Calculated properties

Crystal & Symmetry & System & Theory & Remark & Result \\
\hline
β-Ga2O3 twin boundary with twin plane (110) & - & - & r2SCAN meta-GGA & a lower structure may exist & closest Ga-Ga contact distance 2.82 Å; closest Ga-O distance 1.83 Å; closest O-O contact distance 2.49 Å \\
gas-phase reaction HF + cyclo[NHSiH2NHSiH2] → NH2SiH2NHSiH2F & - & second reactant: a molecular model of a silazane ring of two Si; surface modeled: silicon nitride & ωB97M-V//ωB97X-D3(BJ) & not checked against measurements; a structure keeps a stray imaginary mode & enthalpy change from reactants to products at 298 K -179.3 kJ mol⁻¹; ΔrG(100 °C, 1 bar) -138.8 kJ mol⁻¹; ΔrG(200 °C, 1 bar) -127.4 kJ mol⁻¹; ΔrG(300 °C, 1 bar) -115.8 kJ mol⁻¹; ΔrG(400 °C, 1 bar) -104.3 kJ mol⁻¹ \\
Ru (0001), bare & - & reaction [C6H17N2Si]* + Ru(chd)(CO)3 → [C6H17N2Si]Ru(chd)(CO)2* + CO (Ru(chd)(CO)3 = tricarbonyl(1,3-cyclohexadiene)ruthenium) at a full inhibitor layer of bis(dimethylamino)dimethylsilane (bound by SiMe2(NMe2)2 → SiC6H17N2* + ½ H2; 1.9 per nm²), cell footprint 1.57 nm², gas pressure set to 10 Pa & transition-state theory on rev-vdW-DF2//r2SCAN+rVV10 & not checked against measurements; a spectator ligand has slipped on or left its metal; from a constrained structure, not a true saddle; the true top may be higher; with estimated vibrations & log10 of the net rate per site in s⁻¹ at 150 °C, for this reaction in the absence of competing ones -22.3; log10 of the net rate per site in s⁻¹ at 250 °C, for this reaction in the absence of competing ones -18.8; log10 of the net rate per site in s⁻¹ at 350 °C, for this reaction in the absence of competing ones -16.4 \\
Ni2Si & Pnma, orthorhombic & V_Si–F complex & r2SCAN+rVV10 on rescaled r2SCAN geometries & not checked against measurements & log10 of the vacancy-to-host-atom ratio at which half of the fluorine is trapped at 100 °C -30.7; log10 of the vacancy-to-host-atom ratio at which half of the fluorine is trapped at 400 °C -17.6; log10 of the vacancy-to-host-atom ratio at which half of the fluorine is trapped at 800 °C -11.5 \\
sinoite (N2OSi2) & - & Zn at an interstitial site (Zn(i)), lowest-energy structure on the migration pathway & r2SCAN meta-GGA & not checked against measurements & lowest principal value of the force dipole tensor at defect charge q = 0 (positive when it dilates the crystal) 8.9 eV; P2 (q = 0), elastic dipole tensor eigenvalue with P1 ≤ P2 ≤ P3 (positive for expansion) 10.2 eV; largest principal value of the elastic dipole tensor in charge state 0 (positive for lattice expansion) 12.6 eV \\
a-HfO2 with an OH site density of 6.7 sites/nm² & - & reaction WF6 → WF5* + F*, simulation cell cross-section 1.19 nm² & r2SCAN+rVV10 & one patch of a glass that a learned potential made; other bonds change too & W–O separation at the saddle point for the bond that forms 1.80 Å; F–Hf separation at the saddle point for the bond that forms 1.99 Å; W–F separation at the saddle point for the bond that breaks 2.78 Å; lower limit of the transition-state imaginary frequency 57 cm^-1 \\
amorphous indium zinc oxide with an atomic In:Zn ratio of 2:1 & - & O atom (bonded to 4 In at 2.13 to 2.26 Å), defect-free, melt-quenched sample 2 & r2SCAN with semicore states & such values missed their lab check; a learned potential made the glass & ¹⁷O NMR quadrupolar coupling parameter C_Q 4.19 MHz \\
one Bi atom on free-standing pristine monolayer 1H-WSe2 & - & - & rev-vdW-DF2 on r2SCAN+rVV10 geometries & not checked against measurements; assumes that the spin changes freely & barrier to cross the sheet from its landing position 6.29 eV \\
Ruddlesden-Popper Ba2HfO4 & - & (001) film at -2% biaxial strain, space group I4/mmm, the ideal Ruddlesden-Popper cell's axes a ≤ b & r2SCAN+rVV10 & this method missed its lab check; r2SCAN+rVV10 missed a lab check of how strain shifts anatase's soft mode & soft-mode frequency (E ∥ a) 119 cm^-1; wavenumber of the soft transverse optical phonon polarised along b 119 cm^-1; ω_soft (E ∥ c) 143 cm^-1; Δε_soft/ε_ion along a 0.31; Δε_soft/ε_ion along b 0.31; relative contribution of the soft mode to the lattice dielectric constant along c 0.32 \\
gaseous YH(OEt)2 & - & name: diethoxohydridoyttrium & PBE0-D3(BJ)//ωB97X-D3(BJ) & not checked against measurements & IP_vert 8.48 eV; adiabatic IP 8.02 eV; vertical electron affinity EA_v 0.40 eV; adiabatic electron affinity (AEA) 0.63 eV; E(neutral) − E(anion) at the anion's equilibrium geometry 0.77 eV \\
reaction CFI(g) + e⁻ → CI⁻(g) + F(g) & - & - & CCSD(T)//ωB97X-D3(BJ) & not checked against measurements & thermochemical threshold Eth(0 K) 3.17 eV \\
neutral Zr atom interacting with a neutral Xe atom in vacuum & - & lowest-lying state found, classical elastic scattering, repulsive part of the interaction, vs. relative kinetic energy & scalar-relativistic ωB97M-V & not checked against measurements & transport cross-section σtr at E = 100 eV 5.99 Å²; transport cross-section σtr at E = 300 eV 3.64 Å²; transport cross-section σtr at E = 1000 eV 1.93 Å²; transport cross-section σtr at E = 3000 eV 1.03 Å² \\
polar orthorhombic (Pca21) HfO2 with Ti on 12.5% of the cation sites & - & (001) layer biaxially strained by -2%, one Hf28Ti4O64 quasirandom cell, no configurational averaging & r2SCAN+rVV10 & - & cell volume normalized per cation site 31.64 Å^3; mean polar shift of the anions from ideal fluorite positions 0.304 Å; mean biaxial stress (tension positive) -10.1 GPa \\
Zn/Ta co-substituted wurtzite AlN with cation-site fractions of 4.17% Zn and 2.08% Ta & - & σ = 0, Al45Zn2TaN48 SQS (one configuration), lowest path found for P reversal of 48 f.u., no constraint on the path & HSE06 on r2SCAN+rVV10 geometries & - & calculated band-gap energy (at the transition state) 3.94 eV \\
4H-CSi & - & Au-on-Si substitution (Au(Si)), 4H, Si(h) site, charge state -1, 2 unpaired electrons, free-carrier scattering neglected, directionally averaged & PBEsol (partly with r2SCAN force constants) + T-matrix and Boltzmann transport & the same calculation in r2SCAN missed its lab check on dopants that give free carriers; the defect's scattering is probably a little low; leaves out scattering by the defect's spin or reorientation; rough, as it's largely extrapolated to long waves; from a small supercell, whose images affect the defect strongly; rough, as its distortion may be an artifact of one k-point; the force constants are rough; sensitive to a small gap between the defect's levels & lattice part of the thermal conductivity at 300 K with 1 × 10²¹ defects per cm³ 24.3 W/(m·K) \\
gas-phase reaction BCl2(NHtBu) → BCl2(NH2) + Me2C=CH2 & - & - & transition-state theory on r2SCAN-D4//PBE0-D3(BJ) & not checked against measurements & log10 of the high-pressure-limit rate constant in s⁻¹ at 200 °C -15.5; log10 of the high-pressure-limit rate constant in s⁻¹ at 300 °C -10.2; log10 of the high-pressure-limit rate constant in s⁻¹ at 400 °C -6.5 \\
reaction Mo(C6H6)* → Mo(cyclo[CCHCHCHCHCH])* + H* on Si-terminated Mo3Si(110) & - & - & optB88-vdW//rev-vdW-DF2 & this method puts whole depositions too far uphill & ΔrE for separately adsorbed species 0.63 eV \\
alpha-GeTe & R3m & interstitial Si & HSE06 hybrid DFT & a lower state may be missing; spin-orbit coupling matters here, and is left out; may be too deep; a charge may not be stable; a less sure level; this method missed its lab check & (-/2+) thermodynamic transition level above the valence band edge 0.26 eV; (-/2+) thermodynamic transition level below the conduction band edge 0.47 eV \\
GaInO4Zn & P2/m, monoclinic & O–Al defect pair (O(i)–Al(Ga)), row-ordered Ga/Zn, charge state +2 & r2SCAN meta-GGA & - & net Bader charge of one oxygen atom located 1.2 Å from the center of the defect, for the lower-valued of 2 kinds of site there -0.77 e; Bader charge of one O atom 1.2 Å from the defect center (higher value of the 2 types at that distance) -0.17 e; atoms-in-molecules (AIM) charge of one oxygen atom 1.3 Å from the defect's center -0.72 e; atoms-in-molecules (AIM) charge of one oxygen atom 2.2 Å from the defect's center -1.44 e; atoms-in-molecules (AIM) charge of one oxygen atom 2.5 Å from the defect's center -1.44 e; atoms-in-molecules (AIM) charge of one oxygen atom 2.8 Å from the defect's center -1.42 e \\
Ge & Fd-3m, cubic & Ge primary knock-on atom (PKA), primary knock-on atom with 4 bonds to Ge, given 20.6 eV of kinetic energy along [-1 0.19 0], 47° from head-on with a bonded neighbor, aimed 1.5 Å wide of the Ge atom 4.5 Å ahead, one 144-atom simulation at 0 K & r2SCAN molecular dynamics & - & elapsed time t at peak PE 177.8 fs; PKA displacement at the potential energy maximum 4.18 Å; minimum Ge–Ge distance reached in the cell 1.91 Å \\
amorphous gallium zinc oxide with an atomic Ga:Zn ratio of 1:5 & - & interstitial H (charge 0; as H on metal; nearest metals Zn at 1.8 Å, Zn at 1.8 Å, Zn at 2.6 Å, Zn at 2.7 Å and Zn at 3.1 Å) & r2SCAN meta-GGA & not checked against measurements; a learned potential made the glass; the structure isn't a minimum in HSE06; this form is never the stable one in HSE06 & rms width of the whole ESR spectrum from In, Ga and H hyperfine coupling 11.2 mT; standard deviation of the complete electron paramagnetic resonance line shape from hyperfine coupling to all indium, gallium and hydrogen nuclei but the single largest contributor 0.8 mT; participation ratio P of the spin distribution (~150-atom cell, whole cell = 1) 0.072 \\
bare (100) face of TiN & - & reaction WF6 → WF5* + F* at a full inhibitor layer of acetic acid (bound by AcOH → C2H3O2* + ½ H2; 5.6 per nm²), cell footprint 1.78 nm², gas pressure set to 10 Pa & transition-state theory on rev-vdW-DF2//r2SCAN+rVV10 & not checked against measurements; from a constrained structure, not a true saddle; its electronic state is in doubt; other bonds change too; the adsorbed precursor is ionized, so this holds only at about one per cell; the inhibitors move aside, over an unknown barrier; the product can fall back, so it assumes a further step that takes 1 s; with estimated vibrations & log10 of the net rate per site in s⁻¹ at 250 °C, for this reaction in the absence of competing ones -9.5; log10 of the net rate per site in s⁻¹ at 400 °C, for this reaction in the absence of competing ones -10.2; log10 of the net rate per site in s⁻¹ at 550 °C, for this reaction in the absence of competing ones -10.7 \\
SiClCH3(a) → SiCH3(a) + Cl(a) on the Mo(110) facet & - & - & harmonic transition-state theory on RPBE//rev-vdW-DF2 & the saddle is mainly another motion than the bond's breaking & log10 of the rate constant of the forward reaction in s⁻¹ at 200 °C 10.9; log10 of the rate constant of the forward reaction in s⁻¹ at 300 °C 11.2; log10 of the rate constant of the forward reaction in s⁻¹ at 400 °C 11.4; log10 of the reverse rate constant in s⁻¹ at 300 °C, per site at unit coverages -2.7 \\
SiH2CH2CHCH2* → CH2CHCH2* + SiH2* step on Si-terminated RhSi(011), MnP prototype, with b < a < c & - & - & harmonic transition-state theory on optB88-vdW//rev-vdW-DF2 & the same calculation in rev-vdW-DF2 missed its lab check on barriers; no saddle, as the path falls straight to the products & log10 of the rate constant of the forward reaction in s⁻¹ at 200 °C 10.3; log10 of the rate constant of the forward reaction in s⁻¹ at 300 °C 11.0; log10 of the rate constant of the forward reaction in s⁻¹ at 400 °C 11.5; log10 of the reverse rate constant in s⁻¹ at 300 °C, per site at unit coverages 9.5 \\
gaseous SeO2Cl & - & name: chlorodioxoselenium & ωB97M-V//ωB97X-D3(BJ) & - & adiabatic electron affinity (AEA) 4.52 eV \\
a free-standing (001) film of 6 cation layers cut from polar orthorhombic (Pca21) Hf0.5Zr0.5O2 & - & polar axis c, Hf and Zr in alternate planes, with 1 H2O taken up on each face and 1 × (H⁺ taken off on the positive face and H⁺ added on the negative face) per 26 Å² cell & one-shot HSE06 on r2SCAN+rVV10 orbitals and geometries & not checked against measurements & surface energy (mean of both faces, relative to the crystal and free H2O at 0 K) 0.70 J m-2; relative energy ΔE taking the bulk m-phase (P21/c) and isolated H2O at 0 K as zero 259.5 meV per cation; E_rel of the parent crystal (reference: bulk monoclinic P21/c) 66.7 meV per cation \\
Pca2₁ ZrO2 with Lu on 6.25% and Nb on 6.25% of the cation sites & - & σ = 0, one Zr28Lu2Nb2O64 SQS supercell, coherent polarization reversal with polar/spacer layer exchange & r2SCAN meta-GGA & not checked against measurements & energy of the polarization-reversed state with respect to the starting state, for a fixed dopant arrangement -1.0 meV per formula unit; Ps along c (ΔP/2) 51.6 μC/cm² \\
CTi & Fm-3m, cubic & Si diffusing interstitially & PBEsol on r2SCAN geometries & not checked against measurements & barrier to long-range 3D migration 2.61 eV; solution energy at the highest saddle point, relative to bulk Si 7.85 eV \\
gas-phase ligand-exchange reaction TaF5 + Zn(C2H5)2 → Ta(C2H5)F4 + Zn(C2H5)F & - & - & collision-limit rate theory on CCSD(T)//ωB97X-D3(BJ) & not checked against measurements; no saddle was found, and the real rate may be far lower & upper bound on log10(k∞/cm³ molecule⁻¹ s⁻¹) at 100 °C -16.0; upper bound on log10(k∞/cm³ molecule⁻¹ s⁻¹) at 200 °C -14.5; upper bound on log10(k∞/cm³ molecule⁻¹ s⁻¹) at 300 °C -13.5; upper bound on log10(k∞/cm³ molecule⁻¹ s⁻¹) at 400 °C -12.8 \\
non-polar orthorhombic (Pbcn) HfO2 with Al on 6.25% of the cation sites and compensating vacancies on 1.56% of the O sites & - & clamped to the polar phase's (111) plane at +1% biaxial strain, in its own lowest orientation, one quasi-random Hf30Al2O63 cell & r2SCAN+rVV10 & not checked against measurements & calculated band-gap energy (counting any defect levels) 4.47 eV \\
benzotriazole adsorbed on Si(111), with one H on each top Si atom & - & coverage 0.87 × 10¹⁴ cm⁻², molecular state & r2SCAN+rVV10 & - & substrate deformation energy E_def,sub 0.00 eV; molecular deformation energy on adsorption 0.00 eV; adsorbate-surface interaction energy E_int at the adsorbed geometry -0.39 eV; E_ads,nl (nonlocal dispersion part of the adsorption energy) -0.30 eV \\
gaseous ZnMe2 & - & name: dimethylzinc & ωB97M-V without VV10//ωB97X-D3(BJ) & not checked against measurements & average static electronic dipole polarizability 7.84 Å^3 \\